Calculated properties

Crystal & Space group & Method & Result \\
\hline
SnSiP & Cmcm & r²SCAN+rVV10 & P 3p orbital occupancy per atom 3.7; band center ε_3p − EF of occupied P states -4.67 eV \\
FeSbO2 & R-3m & r²SCAN+U & Fe 3d orbital occupancy per atom 5.8; band center ε_3d − EF of occupied Fe states -6.45 eV; Sb 5s orbital occupancy per atom 1.7; band center ε_5s − EF of occupied Sb states -8.57 eV; Sb 5p orbital occupancy per atom 2.3; band center ε_5p − EF of occupied Sb states -4.49 eV \\
K2CuAsCl6 & C2 & r²SCAN+rVV10 & K 3p orbital occupancy per atom 6.0; occupied K 3p band centre relative to the VBM -13.79 eV; Cu 3d orbital occupancy per atom 9.8; occupied Cu 3d band centre relative to the VBM -1.08 eV; As 4s orbital occupancy per atom 1.6; occupied As 4s band centre relative to the VBM -9.72 eV \\
C40H24N2Ni2O10 & P-1 & r²SCAN+rVV10 & N 2p orbital occupancy per atom 3.4; occupied N 2p band centre relative to the VBM -5.04 eV; H 1s orbital occupancy per atom 0.7; occupied H 1s band centre relative to the VBM -6.08 eV; Ni 3d orbital occupancy per atom 8.3; occupied Ni 3d band centre relative to the VBM -1.77 eV \\
TiP3O9 & Cc & r²SCAN+U & Ti 3d orbital occupancy per atom 2.0; occupied Ti 3d band centre relative to the VBM -3.39 eV; P 3p orbital occupancy per atom 0.9; occupied P 3p band centre relative to the VBM -7.72 eV; O 2p orbital occupancy per atom 4.8; occupied O 2p band centre relative to the VBM -5.49 eV \\
Ti9Co2Ru18B8 & P4/mbm & DFT-r2SCAN & B 2p orbital occupancy per atom 2.5; band center ε_2p − EF of occupied B states -4.33 eV \\
Sn7F16 & C2/c & r²SCAN+rVV10 & Sn 5s orbital occupancy per atom 1.6; occupied Sn 5s band centre relative to the VBM -3.30 eV; Sn 5p orbital occupancy per atom 0.8; occupied Sn 5p band centre relative to the VBM -3.75 eV; F 2p orbital occupancy per atom 5.6; occupied F 2p band centre relative to the VBM -4.15 eV \\
Rb2NaU2O7 & Cmcm & r²SCAN+U & Rb 4p orbital occupancy per atom 5.9; occupied Rb 4p band centre relative to the VBM -10.51 eV; U 6d orbital occupancy per atom 1.7; occupied U 6d band centre relative to the VBM -4.10 eV; U 5f orbital occupancy per atom 2.5; occupied U 5f band centre relative to the VBM -2.32 eV \\
LaAuZn4 & Cmcm & DFT-r2SCAN & La 5d orbital occupancy per atom 3.0; band center ε_5d − EF of occupied La states -2.11 eV; La 4f orbital occupancy per atom 0.2; band center ε_4f − EF of occupied La states -1.66 eV; Au 5d orbital occupancy per atom 9.7; band center ε_5d − EF of occupied Au states -5.08 eV \\
Ag6AuSb & P4/mmm & DFT-r2SCAN & Sb 5p orbital occupancy per atom 3.8; band center ε_5p − EF of occupied Sb states -3.68 eV \\
Y2Co3NiP4 & P-4m2 & DFT-r2SCAN & Y 4d orbital occupancy per atom 2.3; Co 3d orbital occupancy per atom 8.0; band center ε_3d − EF of occupied Co states -2.22 eV; Ni 3d orbital occupancy per atom 8.9; band center ε_3d − EF of occupied Ni states -2.39 eV; P 3p orbital occupancy per atom 3.7 \\
C7H10BrNO4S & P-1 & r²SCAN+rVV10 & N 2p orbital occupancy per atom 3.9; occupied N 2p band centre relative to the VBM -7.63 eV; S 3p orbital occupancy per atom 1.3; occupied S 3p band centre relative to the VBM -7.03 eV; Br 4p orbital occupancy per atom 5.0; occupied Br 4p band centre relative to the VBM -2.02 eV \\
hexagonal BaCl2 & - & r²SCAN+rVV10 & Ba 5p orbital occupancy per atom 6.0; occupied Ba 5p band centre relative to the VBM -10.39 eV; Cl 3p orbital occupancy per atom 5.8; occupied Cl 3p band centre relative to the VBM -1.05 eV \\
AgGaSn2 & P4/mmm & DFT-r2SCAN & Sn 5s orbital occupancy per atom 1.6; band center ε_5s − EF of occupied Sn states -6.73 eV; Sn 5p orbital occupancy per atom 2.5; band center ε_5p − EF of occupied Sn states -3.52 eV \\
YIr4In & F-43m & DFT-r2SCAN & In 5p orbital occupancy per atom 2.0; band center ε_5p − EF of occupied In states -4.15 eV \\
FePO4 & Pbca & r²SCAN+U & Fe 3d orbital occupancy per atom 5.7; occupied Fe 3d band centre relative to the VBM -5.26 eV; P 3p orbital occupancy per atom 1.0; occupied P 3p band centre relative to the VBM -5.00 eV; O 2p orbital occupancy per atom 5.1; occupied O 2p band centre relative to the VBM -2.77 eV \\
La5Co2Sb & I4/mcm & DFT-r2SCAN & Sb 5s orbital occupancy per atom 1.5; band center ε_5s − EF of occupied Sb states -9.40 eV; Sb 5p orbital occupancy per atom 3.7; band center ε_5p − EF of occupied Sb states -2.70 eV \\
ZrInBi & P4/nmm & r²SCAN+rVV10 & Zr 4d orbital occupancy per atom 3.1; band center ε_4d − EF of occupied Zr states -1.65 eV; In 5s orbital occupancy per atom 1.4; band center ε_5s − EF of occupied In states -4.57 eV; In 5p orbital occupancy per atom 1.7; Bi 6s orbital occupancy per atom 1.7 \\
Sc3Au2Zn & P4/mmm & DFT-r2SCAN & Sc 3d orbital occupancy per atom 2.0; band center ε_3d − EF of occupied Sc states -2.14 eV; Au 5d orbital occupancy per atom 9.6; band center ε_5d − EF of occupied Au states -5.24 eV; Zn 3d orbital occupancy per atom 9.9; band center ε_3d − EF of occupied Zn states -7.31 eV \\
MgRh2Zn2 & P4/mbm & DFT-r2SCAN & Rh 4d orbital occupancy per atom 8.9; band center ε_4d − EF of occupied Rh states -2.06 eV; Zn 3d orbital occupancy per atom 10; band center ε_3d − EF of occupied Zn states -7.07 eV \\
Sc4GeC2Sb & P-6m2 & DFT-r2SCAN & Sc 3d orbital occupancy per atom 1.7; Ge 4s orbital occupancy per atom 1.6; band center ε_4s − EF of occupied Ge states -8.08 eV; Ge 4p orbital occupancy per atom 3.0; band center ε_4p − EF of occupied Ge states -2.07 eV; C 2p orbital occupancy per atom 3.5 \\
Rb2LiScCl6 & Fm-3m & r²SCAN+rVV10 & Rb 4p orbital occupancy per atom 6.0; occupied Rb 4p band centre relative to the VBM -8.53 eV; Sc 3d orbital occupancy per atom 1.5; Cl 3p orbital occupancy per atom 5.6; occupied Cl 3p band centre relative to the VBM -1.38 eV \\
CsAgO2 & Cmcm & DFT-r2SCAN & Cs 5p orbital occupancy per atom 5.9; occupied Cs 5p band centre relative to the VBM -7.28 eV; Ag 4d orbital occupancy per atom 9.0; occupied Ag 4d band centre relative to the VBM -4.21 eV; O 2p orbital occupancy per atom 5.0; occupied O 2p band centre relative to the VBM -2.05 eV \\
La2AgAl2 & C2/m & DFT-r2SCAN & La 5d orbital occupancy per atom 2.3; band center ε_5d − EF of occupied La states -1.90 eV; La 4f orbital occupancy per atom 0.1; band center ε_4f − EF of occupied La states -1.42 eV; Ag 4d orbital occupancy per atom 9.7; band center ε_4d − EF of occupied Ag states -5.61 eV \\